the study of a defect (r²SCAN, against HSE06's band edges) run on tetragonal Hf₅Ge₂Si₃O₂₀ (No. 141), Ni interstitial defect finished: E_form (mid-gap Fermi level, growth conditions favoring the defect) = 3.08 eV, mid-gap formation enthalpy ΔHf of the Ni interstitial (Δμ_Ni = 0 relative to the element) = 3.01 eV
the study of a defect (r²SCAN, against HSE06's band edges, with one trapped carrier's self-interaction removed) run on rhombohedral CuCa₂O₂Br (No. 166), Na at the Ca position finished: E_form (mid-gap Fermi level, growth conditions favoring the defect) = 0.38 eV